First-principles data

Calculations on the (105) BiIn3Te4 surface in #139 with r2SCAN+rVV10 yield a work function Φ of 4.31 eV.
Calculations on Ca5Sn2As6 in #55 with HSE06 yield a calculated smallest direct band-gap energy E_g,dir of 0.90 eV and a calculated energy gap including spin-orbit interaction of 0.79 eV.
With r2SCAN+rVV10, we obtain for magnesium (Mg) in #225 an E_form of 0.02 eV atom⁻¹.
With the study of adsorption in HSE06 (starting from r2SCAN's structures), we obtain for the (110) chalcopyrite cadmium silicon arsenide surface a ΔE_ads(CO) at the HSE06 level of -0.29 eV.
With HSE06, we obtain for Ag7CuTa4Nb4O24 in #107 a calculated energy gap including spin-orbit interaction of 1.75 eV, a mass density of 7.65 g cm⁻³ and an energy above the convex hull of competing phases of 75 meV/atom.
With r2SCAN, we obtain for interstitial H in SrPtIn4 in Cmcm (remark: in a cell of 24 atoms) an interstitial hydrogen binding energy of -0.29 eV and a volume occupied by a single inserted H atom of 3.4 Å³.
With r2SCAN, we obtain for Pt2Te in #62 a mass density of 14.27 g cm⁻³, an energy above the convex hull of competing phases of 166 meV/atom, a cohesion energy of 4.63 eV atom⁻¹ and a density of states at the Fermi level of 0.46 per eV per atom.
With r2SCAN, we obtain for Ba7Sr8Pb(O2)16 in P1 a total magnetic moment per atom of 0.00 μ_B/atom.
Calculations on germanium disulfide (GeS2) in #122 with an optimally tuned hybrid (PBE-based) yield a tuned amount of Fock exchange in the short range of 27.8 % and a spread Ω of the Wannier function used in the optimal tuning of 1.92 Å².
Calculations on CuPt-ordered GaAlAs2 with r2SCAN yield an electronic contribution to the dielectric constant from r2SCAN of 9.72.
Calculations on Mg3CdS4 in #31 with r2SCAN yield a shear modulus μ of 20 GPa and a Young's modulus E of 54 GPa.
With r2SCAN, we obtain for TiTaSi in Fddd an incompressibility of 190 GPa.